DFT results

Q: What does RPBE give for B1 TaC (remark: not checked against measurements)?
A: The squared Drude plasma energy is 65.8 eV².

Task: estimate the r²SCAN+SOC result for alpha-WSi$_2$ (remark: not checked against measurements).
Answer: squared Drude plasma frequency (ħω_p)² along a 6.55 eV² and squared Drude plasma frequency (ħω_p)² along c 8.02 eV²

Q: What does r2SCAN meta-GGA give for intermetallic ScRh$_3$ (Pm$\bar{3}$m, #221) (remark: not checked against measurements)?
A: The squared Drude plasma energy is 35.8 eV².

Task: estimate the r2SCAN meta-GGA result for intermetallic Li$_2$PtIn (F$\bar{4}$3m, #216) (remark: not checked against measurements).
Answer: squared Drude plasma energy 51.9 eV²

Q: What does RPBE give for LuSi (lutetium silicide) (Cmcm, #63) (remark: not checked against measurements)?
A: The squared Drude plasma frequency (ħω_p)² along a is 5.63 eV², the b-axis Drude plasma energy squared is 8.95 eV² and the squared Drude plasma frequency (ħω_p)² along c is 35.1 eV².

Q: What does r²SCAN+SOC give for YMgCu4 (F-43m) (remark: not checked against measurements)?
A: The squared Drude plasma energy is 21.9 eV².

Q: What does r2SCAN meta-GGA give for ZrSi2-type LuGe$_2$ (remark: not checked against measurements)?
A: The squared Drude plasma frequency (ħω_p)² along a is 36.8 eV², the b-axis Drude plasma energy squared is 15.5 eV² and the squared Drude plasma frequency (ħω_p)² along c is 48.0 eV².

Q: What does RPBE give for NbS (niobium sulfide) (P$\bar{6}$m2, #187) (remark: not checked against measurements)?
A: The squared Drude plasma frequency (ħω_p)² along a is 28.7 eV² and the squared Drude plasma frequency (ħω_p)² along c is 48.5 eV².

Q: What does DFT (PBEsol) give for AlB2-type VB$_2$ (remark: not checked against measurements)?
A: The squared Drude plasma frequency (ħω_p)² along a is 34.8 eV² and the squared Drude plasma frequency (ħω_p)² along c is 45.1 eV².

Q: What does DFT (PBEsol) give for intermetallic MgAg$_2$Zn (Fm$\bar{3}$m, #225) (remark: not checked against measurements)?
A: The squared Drude plasma energy is 77.7 eV².

Q: What does DFT (PBEsol) give for Y2Rh3Ge (R-3m) (remark: not checked against measurements)?
A: The squared Drude plasma frequency (ħω_p)² along a is 11.9 eV² and the squared Drude plasma frequency (ħω_p)² along c is 33.3 eV².

Task: estimate the r²SCAN+SOC result for Cu$_2$Cd Laves phase (P6$_3$/mmc, #194) (remark: not checked against measurements).
Answer: squared Drude plasma frequency (ħω_p)² along a 52.2 eV² and squared Drude plasma frequency (ħω_p)² along c 41.1 eV²

Q: What does r2SCAN meta-GGA give for intermetallic Li$_2$RhGa (F$\bar{4}$3m, #216) (remark: not checked against measurements)?
A: The squared Drude plasma energy is 44.6 eV².

Q: What does RPBE give for D022 HfGa3 (I4/mmm) (remark: not checked against measurements)?
A: The squared Drude plasma frequency (ħω_p)² along a is 29.4 eV² and the squared Drude plasma frequency (ħω_p)² along c is 23.9 eV².

Q: What does r²SCAN+SOC give for Rh$_2$Si (rhodium silicide) (Pnma, #62) (remark: not checked against measurements)?
A: The squared Drude plasma frequency (ħω_p)² along a is 7.88 eV², the b-axis Drude plasma energy squared is 7.42 eV² and the squared Drude plasma frequency (ħω_p)² along c is 10.3 eV².

Task: estimate the RPBE result for B19 WIr (Pmma) (remark: not checked against measurements).
Answer: squared Drude plasma frequency (ħω_p)² along a 41.9 eV², b-axis Drude plasma energy squared 44.7 eV² and squared Drude plasma frequency (ħω_p)² along c 35.7 eV²